Formula & Space group & System & Functional & Remark & Result & expt. \\
\hline
AgMgInBr6 & P312 & - & r2SCAN meta-GGA & - & CBM effective mass 0.49 mₑ & - \\
orthorhombic Li2GeTe2 & Pmn21 & - & r²SCAN+rVV10 & without LO-TO splitting & highest phonon wavenumber at q = 0 (without LO–TO splitting) 403 cm^-1 & - \\
trigonal In6Te5Se4 & P31m & - & GGA-PBE & - & volume per atom 34.0 Å^3/atom & - \\
hexagonal ThIrP & P-6m2 & - & r2SCAN meta-GGA & - & solar absorptance of a flat surface 51 %; localised surface plasmon Q factor (−ε1/ε2) for 633 nm light 0.00; reflectance at 633 nm 50 %; light transmittance τv of a layer of thickness 10 nm under daylight illumination 39 %; reflectance contrast between polarisations at 633 nm 3 points & - \\
tetragonal NaCuO & I4/mmm & - & r2SCAN meta-GGA & - & heat of formation -1.10 eV/atom & - \\
orthorhombic BaAc2Te2Se & Immm & - & r²SCAN+rVV10, from the optical spectrum & - & Drude plasma energy ħω_p 4.02 eV & - \\
post-perovskite calcium stannate & - & - & r2SCAN meta-GGA & - & high-frequency relative permittivity 3.92; lowest Γ-point optical vibrational wavenumber 90 cm^-1; ω_max(Γ) with LO–TO splitting 725 cm^-1; mean wavenumber of the polar vibrational modes 288 cm^-1 & - \\
tetragonal ScTa4C5 & I4/m & - & r2SCAN meta-GGA & - & heat of formation -0.79 eV/atom & - \\
cubic YMgHgIn & F-43m & - & GGA-PBEsol & - & magnetic moment per atom 0.00 μB per atom & - \\
rhombohedral Na8Pd3As & R3m & - & r2SCAN meta-GGA & - & volumetric mass density 3.00 g/cm^3; energy relative to the most stable decomposition products 74 meV per atom; atomisation energy per atom 2.16 eV/atom; DOS(EF) 0.66 per eV per atom & - \\
orthorhombic AgBiSnS3 & Pmn21 & - & r2SCAN meta-GGA & - & heat of formation -0.32 eV/atom & - \\
Ag2S & Cmcm & - & HSE06 hybrid DFT & - & heat of formation -0.15 eV/atom & Ag2S (α orthorhombic, P21/c): formation enthalpy = -32.59 kJ/mol, or -0.1126 eV/atom (298.15 K) \\
BiInSe2I & R3m & - & r²SCAN with spin-orbit coupling & - & VBM k-linear spin-splitting strength (r2SCAN+SOC) 0.63 eV Å; r2SCAN VBM valley splitting 0.000 meV & - \\
hexagonal Ba3MoN3 & P63/m & wavelength: 633, thickness: 10 & r²SCAN+rVV10 & - & reflectance at 633 nm 22 %; localised surface plasmon Q factor (−ε1/ε2) for 633 nm light 0.00; L* 58; redness (a*) -6; b* -2; metric chroma (C*) 6 & - \\
orthorhombic CaIrGe2 & Cmcm & - & r2SCAN meta-GGA & - & magnetic moment per atom 0.00 μB per atom & - \\
trigonal CaBe2As2 & P-3m1 & - & G₀W₀@r²SCAN & - & minimum direct gap from r²SCAN-based G₀W₀ 2.63 eV; G₀W₀/r²SCAN gap difference Eg(direct) − Eg(fundamental) 0.91 eV & - \\
tetragonal VO(AsO4) (vanadyl arsenate) & P4/n & temperature: 300 & Boltzmann equation in PET-MAD, on a structure that the potential relaxed and DFT didn't & - & off-diagonal fraction κOD/κL at 300 K (phonon Boltzmann transport, MLFF) 4 %; four-phonon scattering fraction for heat-carrying phonons at 300 K (BTE, MLIP) 10 %; MLIP-BTE mean free path Λ50 at 50% thermal conductivity accumulation at 300 K 17.6 nm & - \\
trigonal Li2HfCl6 (lithium hafnium chloride) & P-31m & - & HSE06 hybrid DFT & - & calculated lowest direct bandgap 5.54 eV & - \\
orthorhombic CoNiAs2 & Pnnm & - & r2SCAN meta-GGA & - & volumetric mass density 8.05 g/cm^3; energy relative to the most stable decomposition products 36 meV per atom; atomisation energy per atom 4.01 eV/atom; DOS(EF) 0.47 per eV per atom & - \\
Cs2PdAuCl5 & P4/mmm & - & DFT-LDA & - & volumetric mass density 5.14 g/cm^3; DOS(EF) 0.09 per eV per atom & - \\
PdAg5CdIn & P4/mmm & - & r2SCAN meta-GGA & - & magnetic moment per atom 0.00 μB per atom & - \\
rhombohedral Mo2TcC & R-3m & - & r2SCAN meta-GGA & - & volumetric mass density 9.64 g/cm^3; atomisation energy per atom 6.23 eV/atom; DOS(EF) 0.692 per eV per atom & - \\
CaLa2AlN & P4/mmm & - & r2SCAN meta-GGA & - & magnetic moment per atom 0.00 μB per atom & - \\
monoclinic Cd2Cl3 & C2/m & - & PBEsol, on the structure from r²SCAN+rVV10 & - & PBEsol high-frequency dielectric constant 3.98 & - \\